DFT results

compound  symmetry  case  method  result
AlInCu$_2$O$_4$  No. 164  -  Boltzmann equation in r2SCAN  r2SCAN BTE coherent share of κ$_{lat}$ at 300 K 1.59 %; ratio of κ$_L$ in the most conductive direction to that in the least conductive at 300 K (Boltzmann transport, r²SCAN) 1.85; smallest principal value of the lattice thermal conductivity tensor at 300 K from the Boltzmann transport equation with r²SCAN 12.44 W/m·K; r2SCAN BTE mode-averaged phonon linewidth normalized by frequency at 300 K 2.09 %; average lattice thermal conductivity at 300 K from the Boltzmann transport equation with r2SCAN 15.95 W/m·K
Al$_5$Mo  No. 167  (11$\bar{2}$0) surface plane  DFT (r2SCAN)  γ$_{surf}$ 1.47 J m⁻²
VMnLiO$_4$  No. 63  temperature: 300, mass of: Li, mass: 63.5  Boltzmann equation in PET-OMat, on a structure that the potential relaxed and DFT didn't, with Li's mass set to 63.5  off-diagonal share of the phonon thermal conductivity at 300 K (BTE, machine-learned force field, mass of one atomic species changed) 14.45 %; 4ph share of the total scattering rate of heat-carrying phonons at 300 K (phonon BTE with an ML potential, mass substitution on one element) 12.4 %; κ-weighted median phonon MFP at 300 K with mass substitution on one element (Boltzmann transport, ML force field) 14.0 nm; a-axis phonon thermal conductivity κ$_{ph}$ at T = 300 K (Boltzmann transport, machine-learned force field, one element's mass artificially changed) 2.10 W/m·K; κ$_{ph}$,b (300 K, BTE with an ML potential, modified mass for one atomic species) 3.05 W/m·K; lattice thermal conductivity along the c axis at 300 K (BTE, machine-learning potential) with the atomic mass of one element changed 3.27 W/m·K
Sc3AsTe3  I4132  temperature: 300  Boltzmann equation in r2SCAN  r2SCAN BTE mode-averaged phonon linewidth normalized by frequency at 300 K 1.27 %; r2SCAN BTE coherent share of κ$_{lat}$ at 300 K 6.32 %